Calculated properties

Formula & Space group & Case & Theory & Remark & Result \\
\hline
wurtzite AlAs & P63mc & -2.4% uniaxial strain along [0001] & GFN1-xTB (tight binding) & - & E(ε) − E(0) 4.634 meV per atom; uniaxial stress (tension positive) -2.845 GPa \\
monoclinic Ta3Nb3As3Sb2P & C2 & (001) in-plane biaxial strain of -1.5% & r²SCAN & - & E(ε) − E(0) 10.19 meV per atom; avg. in-plane stress (+ = tension) -6.092 GPa \\
orthorhombic Mn2OsSi & Pmmm & (100) in-plane biaxial strain of +1.2% & MACE-MPA-0 (machine-learned potential) & - & E(ε) − E(0) 3.290 meV per atom; avg. in-plane stress (+ = tension) 3.635 GPa \\
shcherbinaite (divanadium pentoxide) & - & (001) in-plane biaxial strain of -0.5% & r²SCAN & - & E(ε) − E(0) 0.538 meV per atom; avg. in-plane stress (+ = tension) -1.379 GPa \\
Ti2Sn3S7Se3 & P3m1 & -0.75% uniaxial strain along [11-20] & PET-OMAD-S+D3(BJ) (machine-learned potential) & doubtful & E(ε) − E(0) 0.389 meV per atom; uniaxial stress (tension positive) -0.861 GPa \\
white tin (elemental tin) & - & under uniaxial strain of -3.6% in the [100] direction & r²SCAN & doubtful & E(ε) − E(0) 3.234 meV per atom \\
tetragonal Ba2Ag2SeTeF2 & P4mm & (100) in-plane biaxial strain of +3% & PBEsol+D3(BJ) & - & E(ε) − E(0) 11.10 meV per atom; avg. in-plane stress (+ = tension) 2.792 GPa \\
Sc3Zn2Ga & P-3m1 & +1.6% biaxial strain in the (0001) plane, other dimensions held & PET-OMat-S (machine-learned potential) & - & E(ε) − E(0) 5.745 meV per atom; avg. in-plane stress (+ = tension) 2.934 GPa \\
trigonal Sc2O2Se & P-3m1 & under uniaxial strain of -2% in the [0001] direction & GGA-PBEsol & - & E(ε) − E(0) 3.515 meV per atom; uniaxial stress (tension positive) -3.870 GPa \\
rhombohedral SnGe3 & R3m & +1% (0001) biaxial strain, out-of-plane dimension fixed & SevenNet-l3i5 (machine-learned potential) & - & E(ε) − E(0) 1.917 meV per atom; avg. in-plane stress (+ = tension) 1.143 GPa \\
tetragonal CdCuOS & P4/nmm & (100) in-plane biaxial strain of -1.5% & r2SCAN+SOC & doubtful & E(ε) − E(0) 2.089 meV per atom \\
tetragonal In4SbPBi2 & I-4 & (001) in-plane biaxial strain of +3% & GGA-PBEsol & - & E(ε) − E(0) 9.684 meV per atom; avg. in-plane stress (+ = tension) 1.481 GPa \\
γ′-trinickel aluminide & Pm-3m & +1.6% (001) biaxial strain, out-of-plane dimension fixed & MACE-MPA-0 (machine-learned potential) & - & E(ε) − E(0) 5.792 meV per atom; avg. in-plane stress (+ = tension) 4.986 GPa \\
hexagonal SiGe & P-6m2 & (0001) in-plane biaxial strain of -0.5% & GFN1-xTB (tight binding) & - & E(ε) − E(0) 0.591 meV per atom; avg. in-plane stress (+ = tension) -0.828 GPa \\
tetragonal KNa4CuO2Se & P4/mmm & under uniaxial strain of -3% in the [001] direction & r2SCAN+rVV10 & - & E(ε) − E(0) 5.985 meV per atom; uniaxial stress (tension positive) -3.296 GPa \\
rhombohedral MgHg4S4Se & R3m & (0001) in-plane biaxial strain of +0.8% & GGA-PBEsol & - & E(ε) − E(0) 0.956 meV per atom; avg. in-plane stress (+ = tension) 0.751 GPa \\
beta-gallium sesquiselenide & Cc & (010) in-plane biaxial strain of +4.5% & PBEsol+D3 & - & E(ε) − E(0) 25.55 meV per atom; avg. in-plane stress (+ = tension) 3.487 GPa \\
monoclinic AlGaSb2O8 & P2 & (001) in-plane biaxial strain of -0.5% & GGA-PBEsol & - & E(ε) − E(0) 0.597 meV per atom; avg. in-plane stress (+ = tension) -1.864 GPa \\
CsSrBiBr6 & P312 & +1.6% biaxial strain in the (11-20) plane & GGA-PBEsol & - & E(ε) − E(0) 0.609 meV per atom; avg. in-plane stress (+ = tension) 0.138 GPa \\
orthorhombic Cs2AgAs & Cmcm & (001) in-plane biaxial strain of +3% & PET-OMAD-S (machine-learned potential) & - & E(ε) − E(0) 6.452 meV per atom; avg. in-plane stress (+ = tension) 0.926 GPa \\
rhombohedral In2Ga3As2Sb3 & R3m & (10-10) in-plane biaxial strain of -1% & r2SCAN0 & - & E(ε) − E(0) 2.399 meV per atom; avg. in-plane stress (+ = tension) -1.364 GPa \\
Ta2MoN3 & R32 & +1% uniaxial strain along [0001] & PET-MAD-S 1.6 (machine-learned potential) & - & E(ε) − E(0) 1.573 meV per atom; uniaxial stress (tension positive) 4.695 GPa \\
Hg2InAlI4 & P1 & +0.75% biaxial strain in the (001) plane & r²SCAN & - & E(ε) − E(0) 0.287 meV per atom; avg. in-plane stress (+ = tension) 0.176 GPa \\
zinc-blende ZnO & - & under uniaxial strain of -0.8% in the [110] direction & r2SCAN+rVV10 & - & E(ε) − E(0) 0.269 meV per atom; uniaxial stress (tension positive) -0.869 GPa \\